Calculated properties

1. bond-breaking step RuOF* → RuF* + O* on nitrogen-precovered ruthenium (0001), 5.9 N nm⁻², 1.02 nm² cell: harmonic transition-state theory on RPBE//rev-vdW-DF2 log10 of the forward rate constant in s⁻¹ (200 °C) 9.7, log10 of the forward rate constant in s⁻¹ (300 °C) 10.2, log10 of the forward rate constant in s⁻¹ (400 °C) 10.5, log10 of the backward rate constant in s⁻¹ (300 °C, per site at unit coverages) 7.2
2. a free-standing (-101) film of 8 cation layers cut from monoclinic (P21/c) ZrO2, with 3 HCl taken up on each face per 35 Å² cell: r2SCAN+rVV10 (remark: not checked against measurements) mean bond length in cation layer 1 (counted from the surface, mean of both faces) 2.248 Å, mean bond length in cation layer 2 (counted from the surface, mean of both faces) 2.136 Å, mean bond length in cation layer 3 (counted from the surface, mean of both faces) 2.138 Å, mean bond length in cation layer 4 (counted from the surface, mean of both faces) 2.141 Å
3. the gas-phase dissociative ionization e⁻ + Rh(CO)(NH3) → Rh(NH3) + CO⁺ + 2 e⁻: PBE0-D3(BJ)//ωB97X-D3(BJ) (remark: not checked against measurements) thermochemical threshold energy at 0 K 16.75 eV
4. amorphous Si3N4 with 4.3×10¹⁴ cm⁻² NH2 and 4.3×10¹⁴ cm⁻² NH, reaction C5H7O2* + H2O → Hacac + OH* at a full inhibitor layer of acetylacetone (enol) (bound by Hacac + NH2* → C5H7O2* + NH3; 3.4 per nm²), 1.16 nm² cell, gas at 10 Pa: transition-state theory on ωB97M-V//r2SCAN+rVV10 (remark: r2SCAN+rVV10 missed its lab check on layers' densities and losses; a higher saddle may lie on the way; its edge-sharing tetrahedra may be unusually reactive; one patch of a glass that a learned potential made; the loss may only thin the layer; the slab has a lower form) log10 of the net rate per site in s⁻¹, ignoring competing reactions (150 °C) -8.8, log10 of the net rate per site in s⁻¹, ignoring competing reactions (250 °C) -7.2, log10 of the net rate per site in s⁻¹, ignoring competing reactions (350 °C) -6.0, log10 of the net rate per site in s⁻¹, ignoring competing reactions (450 °C) -5.2
5. Cl-capped silicon (100)-(2×1) surface, one Cl on each atom of the dimers, SnCl4 adsorbed, 1.18 nm² cell, gas at 10 Pa: transition-state theory on r2SCAN+rVV10 (remark: not checked against measurements) log10 of the equilibrium fractional coverage by the intact molecule, ignoring reactions (250 °C) -9.8
6. lone titanium atom on a free-standing one-layer 1T-HfS2 membrane with two S vacancies, one in each face and as near each other as possible, at the transition state for passing through: r2SCAN+rVV10 (remark: the highest hop lies on one face, not in the crossing) distance from the sheet's mid-plane 2.75 Å, Bader charge of Ti 1.07 e, shortest Ti-S distance 2.31 Å, shortest Ti-Hf distance 2.85 Å, deformation energy of the sheet 0.33 eV
7. amorphous SiO2 with 4.1 Si-CH3 per nm², recoil ejection of Si(CH3)2 from the surface, kick along the outward normal to the group Si(CH3)2 as a whole, which has 2 Si-O bonds to the surface and whose Si lies 2.64 Å below the highest atom, 1.45 nm² cell at 0 K: RPBE on r2SCAN geometries (remark: not checked against measurements; a learned potential made the glass) frozen-atom removal energy (to take neutral Si(CH3)2 far away with every atom frozen) 9.42 eV
8. reaction Cu(hfac)(cod)* + H* → Cu(cod)* + Hhfac* on Cu(111), Hhfac: hexafluoroacetylacetone (enol), cod: 1,5-cyclooctadiene, hfac: hexafluoroacetylacetonate: harmonic transition-state theory on optB88-vdW//rev-vdW-DF2 (remark: the same calculation in rev-vdW-DF2 missed its lab check on barriers; DFT didn't follow the whole path) log10 of the forward rate constant in s⁻¹ (200 °C, per site at unit coverages) 7.7, log10 of the forward rate constant in s⁻¹ (300 °C, per site at unit coverages) 8.9, log10 of the forward rate constant in s⁻¹ (400 °C, per site at unit coverages) 9.7
9. rutile TiO2 with 2 Y for Ti and 1 O vacancy in 8 formula units, lowest arrangement found, (001) film at 0% biaxial strain, space group Imm2: PBEsol (remark: not checked against measurements) strain energy relative to the stress-free cell 0.0 meV per formula unit, mean in-plane stress (positive if tensile) 0.0 GPa
10. SiGe (F-43m) with Sb on 3.12% of the Si sites (7.3×10²⁰ cm⁻³), ordered alloy, periodic array of neutral dopants, at the undoped r2SCAN lattice, no spin-orbit coupling: HSE06 on r2SCAN geometries (remark: this method missed its lab check) calculated change in the band gap (undoped host with as many electrons in jellium) -0.026 eV, optical effective mass (undoped host with as many electrons in jellium) 0.358 m_e, unscreened plasma energy (undoped host with as many electrons in jellium) 1.68 eV
11. amorphous In-Ga oxide (In:Ga = 3:1), In atom (neighbours O at 2.17, 2.20, 2.23, 2.27, 2.30 and 2.39 Å; H at 1.97 Å; nearest metal In at 3.28 Å; 1.97 Å from the defect) at an O vacancy holding two H (charge 0; as two H on metals; the missing O was bonded to 3 In; nearest metals In at 1.9 Å, In at 2.1 Å, In at 2.1 Å, In at 3.7 Å and In at 3.7 Å): r2SCAN (remark: such values missed their lab check, which had only other elements; a learned potential made the glass) quadrupole coupling C_Q of ¹¹⁵In 76 MHz, field-gradient asymmetry η 0.89
12. dissociation of CH2NH* into CH2N* and H* on N-terminated ε-TaN(10-11): RPBE//rev-vdW-DF2 (remark: not checked against measurements) reaction energy (each species adsorbed separately) -0.18 eV
13. clean molybdenum (110) versus OH-terminated amorphous SiO2 (4.1 OH/nm²), initial uptake of HfCl4 after the inhibitor acetylacetone (enol) (100 Pa; a layer with a one-molecule gap in each cell wherever it stays), precursor at 10 Pa: transition-state theory on rev-vdW-DF2//r2SCAN+rVV10 (no better than guessing on published processes) (remark: this method missed its lab check on sticking probabilities; first steps on ideal surfaces, not a film's selectivity; one patch of a glass that a learned potential made; the limits are for a further step that takes 1 s or no time; the slab has a lower form; this approach missed its lab check on selectivity; uptake on Mo(110) may be too low) lower limit of log10 of the uptake rate on Mo(110) over that on SiO2 (150 °C) -2.2, lower limit of log10 of the uptake rate on Mo(110) over that on SiO2 (250 °C) -4.6, lower limit of log10 of the uptake rate on Mo(110) over that on SiO2 (350 °C) -6.0, upper limit of log10 of the uptake rate on Mo(110) over that on SiO2 (150 °C) 0.1, upper limit of log10 of the uptake rate on Mo(110) over that on SiO2 (250 °C) 0.4, upper limit of log10 of the uptake rate on Mo(110) over that on SiO2 (350 °C) 1.0
14. InGaZnO4 (amorphous), Zn atom (bonded to 5 O at 1.97 to 2.20 Å), defect-free, quenched sample 3: r2SCAN (remark: such values missed their lab check; a learned potential made the glass; the sign means little, as η is near 1) quadrupole coupling C_Q of ⁶⁷Zn 10.7 MHz, field-gradient asymmetry η 0.93
15. monoclinic Hf0.5Zr0.5O2, space group P21/c, doped with magnesium (6.25% of cation sites) and containing 3.12% compensating oxygen vacancies, clamped to the polar phase's (111) plane at +2% biaxial strain, in its own lowest orientation, one quasi-random Hf15Zr15Mg2O62 cell: PBEsol (remark: not checked against measurements) mean static permittivity (at fixed strain) 20.5, static permittivity normal to the film (at fixed strain, with its long axis at about 55° to the film's normal, its twofold axis at about 55° to the film's normal and the normal within its obtuse angle) 19.9, mean optical permittivity 5.12, lowest principal static permittivity (at fixed strain) 17.5, middle principal static permittivity (at fixed strain) 20.9, highest principal static permittivity (at fixed strain) 23.1
16. cleavage of adsorbed CH3C(CH2)CH2 into a surface-bound trimethylenemethane ligand and one hydrogen adatom on Mo(111), tmm: trimethylenemethane: harmonic transition-state theory on optB88-vdW//rev-vdW-DF2 (remark: the same calculation in rev-vdW-DF2 missed its lab check on barriers) log10 of the forward rate constant in s⁻¹ (200 °C) 9.3, log10 of the forward rate constant in s⁻¹ (300 °C) 9.8, log10 of the forward rate constant in s⁻¹ (400 °C) 10.2, log10 of the backward rate constant in s⁻¹ (300 °C, per site at unit coverages) 5.1